First-principles data

evGW@r2SCAN gives monoclinic In2F3 (#12) a calculated direct band gap of 4.091 eV and an optical transition energy (median) of 6.793 eV.
r2SCAN gives rhombohedral cesium lead bromide (#167) a calculated direct band gap of 2.301 eV.